{"compound": "tetragonal Ti2TaAl", "space_group": "P4/mmm, no. 123", "method": "MACE-MPA-0 (machine-learned potential)", "lowest optical phonon frequency at Γ (imaginary shown as negative) [cm⁻¹]": 162.1}
{"compound": "MgZnGaAl2", "space_group": "I4mm", "method": "PBEsol", "lowest optical phonon frequency at Γ (imaginary shown as negative) [cm⁻¹]": 98.76}
{"compound": "orthorhombic Nb6Pd3Au", "space_group": "Amm2, no. 38", "method": "PET-OMat-S (machine-learned potential)", "lowest optical phonon frequency at Γ (imaginary shown as negative) [cm⁻¹]": 50.76}
{"compound": "Ta4VFe", "space_group": "C2/m", "method": "SevenNet-0 (machine-learned potential)", "lowest optical phonon frequency at Γ (imaginary shown as negative) [cm⁻¹]": 71.40}
{"compound": "ScSbSe3", "system": "two-dimensional (2D) nanosheet, strained +0.8% along both in-plane axes", "method": "r2SCAN", "lowest optical phonon frequency at Γ (imaginary shown as negative) [cm⁻¹]": 53.04}
{"compound": "Cu4CdAl", "space_group": "C2/m", "method": "r2SCAN", "lowest optical phonon frequency at Γ (imaginary shown as negative) [cm⁻¹]": 55.76}
{"compound": "C30H32N2O2", "space_group": "P-1", "system": "at 3 GPa", "method": "PET-MAD-S 1.6+D3(BJ) (machine-learned potential)", "lowest optical phonon frequency at Γ (imaginary shown as negative) [cm⁻¹]": 54.78}
{"compound": "rhombohedral TiAlO3", "space_group": "R3m, no. 160", "method": "SevenNet-0+D3(BJ) (machine-learned potential)", "lowest optical phonon frequency at Γ (imaginary shown as negative) [cm⁻¹]": -161.3}